Simulation summary

crystal & symmetry & system & functional & remark & result \\
\hline
adsorbate-free Si(001)-(2x1) & - & gain peak (mostly the antisymmetric Si-H stretch of SiH2 bonded to two Ge) in the infrared difference spectrum (after less before, reacting groups only, field normal to the surface, 20 cm-1 line width) of the step SiH2(g) → SiH2* (at neighbouring atoms of two dimers in one row (bare Ge and bare Ge)), computational cell 2.4 nm² in area & r2SCAN+rVV10 & not checked against measurements; this method's intensities are noisy on Si and Ge, and weak ones by twofold or more; the product may have lower forms & increase in I$_{IR}$ per cell, reported as one line of the same peak amplitude 31 km/mol \\
the reaction C2H2* → CHC* + H* on Al/Co-terminated CoAl(110) & - & - & optB88-vdW//rev-vdW-DF2 & the same calculation in rev-vdW-DF2 missed its lab check & activation barrier relative to the adsorbed reactant 1.21 eV; saddle-point energy with respect to the gaseous reactant -1.70 eV \\
protolysis reaction Al(CH$_3$)$_3$(g) + (CH$_3$)$_3$CNH$_2$(g) → Al((CH$_3$)$_3$CNH)(CH$_3$)$_2$(g) + CH$_4$(g) & - & - & PW6B95-D3(BJ)//ωB97X-D3(BJ) & - & ΔH of reaction at 298 K -101.1 kJ mol⁻¹ \\
α-cristobalite SiO2(101) with 4.9 single silanols per nm² & - & O atom (in C2H8GaHfO3; bonded to H and Hf; accepting an H bond from O) of the adsorbed product of the step Hf-O-H* + GaMe3 → Hf-O-GaMe2* + CH4 (earlier: HfCl4 binds at O-H and loses Cl as HCl, then H2O replaces the grafted group's Cl with OH, releasing HCl (three times)), coverage 0.61 per nm² & PBEsol ΔSCF on r2SCAN+rVV10 geometries & its lab check passed, but had no case like this; the product may have lower forms & O 1s XPS binding energy referred to the vacuum level of the surface before adsorption and calibrated to a single measured peak 537.77 eV; O 1s binding energy shift relative to the substrate peak -0.17 eV \\
a-In–Ga–Zn–O with cation ratio In:Ga:Zn = 4:2:3 & - & O atom (bonded to 1 Ga and 2 Zn at 1.83 to 1.96 Å), defect-free, melt-quenched sample 5 & DFT-r2SCAN & such values missed their lab check; a learned potential made the glass & C_Q (e²qQ/h) of ¹⁷O 5.03 MHz; electric field gradient asymmetry parameter 0.15 \\
dicopper oxide (Cu$_2$O) & Pn$\bar{3}$m, No. 224 & Zr$_\text{Cu}$ center & r2SCAN with HSE06 band edges & an unsure finite-size correction; such peaks were too low in GaN & peak photon energy emitted if electron capture by the +3 charge state is radiative 1.37 eV \\
indium gallium zinc oxide (InGaZnO$_4$) & P2/m, No. 10 & nearest-neighbor Vac$_\text{Ga}$–Sn$_\text{In}$ pair, Ga/Zn order: rows, net charge: -1, spin: 1/2, site: In (6 O, d$_{avg}$ = 2.19 Å), approx. point group: C1 & r2SCAN on HSE06 geometries & - & net spin magnetization summed over all Ga sites -0.01 electrons; net spin magnetization summed over all In sites 0.00 electrons; net spin magnetization summed over all O sites 0.97 electrons; net spin magnetization summed over all Sn sites 0.00 electrons; net spin magnetization summed over all Zn sites 0.04 electrons \\
zinc-blende ZnS & F-43m & Sb on S's site & r2SCAN with HSE06 band edges & a charge may not be stable; this method missed its lab check & maximum stable charge state 2 e \\
peroxide O-O dimer (self-trapped holes, defect charge +2) in amorphous In-Ga-O (2:1 In:Ga) & - & on atoms within a few Å of an O site at the VBM, initially bonded to Ga (1.86 Å), Ga (1.87 Å) and In (2.15 Å), E$_F$ at the CBM, relative to the defect-free film & DFT-r2SCAN & a learned potential made the glass; not checked against measurements, and a related check on crystals missed; one site in one model & energy required to form the defect in charge state +2 2.42 eV \\
a-In–Ga–Zn–O with cation ratio In:Ga:Zn = 2:2:1 & - & H atom (neighbours Zn at 1.61 Å (which has 3 O), In at 2.11 Å (5 O); nearest O at 2.42 and 2.65 Å) at interstitial H (charge -1; as H on metal; nearest metals Zn at 1.6 Å, In at 2.1 Å, Ga at 2.7 Å, In at 2.8 Å and In at 3.3 Å) & LAK on r2SCAN geometries & such values missed their lab check, which had only other elements; a learned potential made the glass; usually not the lowest form at this charge; includes a lasting rearrangement of the glass & ²H quadrupolar coupling constant (C_Q) 0.061 MHz; electric field gradient asymmetry parameter 0.29 \\
aluminium (Al) & Fm$\bar{3}$m, No. 225 & pair of substitutional magnesium (replacing aluminum) and interstitial oxygen atoms, supercell of 108 sites, pair distance 3.34 Å, 2 shared host neighbours, O with 4 neighbouring Al & PBEsol on rescaled r2SCAN geometries & not checked against measurements; takes r2SCAN's k-mesh correction, which is too large for this functional; may not be converged with the k-mesh & E$_b$ (positive if bound) -0.004 eV \\
Sc-doped tetragonal (P42/nmc) ZrO$_2$ with Sc on 6.25% of cation sites and compensating vacancies on 1.56% of O sites & - & lattice-matched to the polar phase's (001) plane under +1% biaxial strain, own minimum-energy orientation, cation disorder from a single Zr$_{30}$Sc$_2$O$_{63}$ SQS & r2SCAN+rVV10 & - & mean Bader charge on Sc atoms 2.12 e; mean Bader charge on Zr atoms 2.69 e; mean Bader charge on O atoms -1.35 e \\
amorphous TiO2 & - & reaction Ti-O + H2O → Ti-OH + H-O of one molecule with one Ti-O bond, at one 1.77 Å bond picked as typical, with the attacked Ti bonded to 6 O, and the leaving O to 2 Ti at an angle of 155° to the bond & r2SCAN on r2SCAN+rVV10 geometries & not checked against measurements; a learned potential made the glass; other bonds change too; the search is unsure in glasses with a metal & ΔE(free molecule + empty glass → pre-reaction complex) 0.42 eV \\
unmodified β-Ga$_2$O$_3$(010) surface & - & ligand transfer O* + PCl3 → O-PCl2* + Cl*, which hands Cl to a top Ga atom (originally bonded to 3 O), periodic surface cell, 1.37 nm² in area & r2SCAN+rVV10 & the surface is metastable, as it has a lower form & length of the newly formed Cl-Ga bond in the product 2.26 Å; length of the newly formed P-O bond in the product 1.56 Å \\
crystalline InGaZnO$_4$ (R3m) at a substitutional Zr doping level of 3.1×10²¹/cm³ (Zn-site fraction 25%) & - & crystalline, Ga and Zn in distinct layers, ordered neutral dopants, lattice constants fixed at pristine r2SCAN values, SOC neglected & DFT-r2SCAN & not checked against measurements; the valence band edge is ill-defined & mean energy of the lowest Zr d level in the conduction band (above the valence band edge) 4.62 eV; bottom of the lowest Zr d level in the conduction band (above the valence band edge) 4.58 eV; top of the lowest Zr d level in the conduction band (above the valence band edge) 4.66 eV; filling of the lowest Zr d level in the conduction band 0.0 %; share on Zr of the lowest Zr d level in the conduction band 55 % \\
CH$_3$C(CH$_3$)NCCH$_3$_ads → CH$_3$C(CH$_2$)NCCH$_3$_ads + H_ads on silicon-terminated CoSi$_2$(111) & - & - & RPBE//rev-vdW-DF2 & - & activation barrier relative to the adsorbed reactant 1.00 eV \\